First-principles data

Task: estimate the PET-OMat-S (machine-learned potential) result for tetragonal Al₂LuYO₆ (I4̄2m, No. 121) (external pressure of 10 GPa).
Answer: cell volume per atom 9.7 Å^3/atom

Measurements on MgO (rocksalt, Fm-3m) find an electronic permittivity of 2.94.
Q: What does PBE+D3(BJ) give for wurtzite magnesia (P6₃mc, No. 186)?
A: The mean electronic dielectric constant ε∞ is 3.017.

Q: What does DFT-LDA give for a freestanding sheet of molybdenum(IV) telluride (isotropic in-plane strain of -2.4%)?
A: The ionization potential is 4.97 eV.

Q: What does DFT-LDA give for rhombohedral indium metal (R3̄m, No. 166) (remark: doubtful)?
A: The electronic density of states near the Fermi level (within about 0.4 eV) is 0.413 states/eV per atom.

Task: estimate the r2SCAN meta-GGA result for rhombohedral FeRuBi₂O₆ (R3, No. 146) (remark: not the ground state).
Answer: net magnetic moment μ 0.49 μ_B/atom

Q: What does r²SCAN+D3(BJ) give for GeHg2SnO5 (P3m1)?
A: The ΔEf is -1.01 eV per atom.

Task: estimate the DFT (PBEsol) result for tetragonal NiCoFe (I4mm, No. 107) (external pressure of 16 GPa).
Answer: density of states at the Fermi level 1.172 states/eV per atom, ⟨vF⟩ 2.680 10⁵ m/s, spin polarization near EF -65.39 % and maximum local spin moment 2.434 Bohr magnetons

Q: What does RPBE give for tetragonal Al₂Ni (I4/mmm, No. 139)?
A: The cell volume per atom is 13.6 Å^3/atom.

Q: What does GLLB-SC give for tetragonal SrLi₂GeS₄ (I4̄2m, No. 121) (+0.8% biaxial strain parallel to (001))?
A: The effective mass of electrons is 0.48 m₀.

Task: estimate the MACE-MPA-0+D3(BJ) (machine-learned potential) result for trigonal CuAsPCl (P3m1, No. 156) (lattice parameters set to CuSbPCl values) (remark: without LO-TO splitting).
Answer: maximum zone-center phonon frequency (no LO-TO splitting) 236 cm^-1

Task: estimate the DFT-LDA result for monoclinic NaBaP₆ (Cm, No. 8) (shear strain of +1.12% between the [001] and [010] directions).
Answer: electronic density of states near the Fermi level (within about 0.2 eV) 0.191 states/eV per atom

Task: estimate the DFT-LDA result for cubic ZnPt₃ (Pm3̄m, No. 221) (lattice parameters set to Pt₃Sn values).
Answer: electronic density of states near the Fermi level (within about 0.2 eV) 0.970 states/eV per atom and ⟨vF⟩ 4.049 10⁵ m/s

Q: What does DFT-LDA give for trigonal NbSSe (P3̄m1, No. 164) (lattice parameters set to MoSSe values)?
A: The electronic density of states near the Fermi level (within about 0.2 eV) is 0.838 states/eV per atom.

Task: estimate the DFT (PBE) result for cubic ZnCuO₂ (F4̄3m, No. 216).
Answer: mass per unit volume 5.574 g/cm^3, ⟨dNN⟩ 1.972 Å and unit cell dimension a 9.154 Å

When unstrained KTa0.5Nb0.5O3 (alloy) is measured, the band gap is 3.6 eV.
Q: What does vdW-DF-C09 give for tetragonal NbTaK₂O₆ (P4mm, No. 99) (ε_biax = +2% in the (001) plane, all other strains zero)?
A: The calculated VBM–CBM gap is 1.35 eV.

Q: What does r²SCAN+rVV10 give for Pb7S5Te2 (C2/m) (remark: doubtful)?
A: The effective mass of electrons is 0.17 m₀.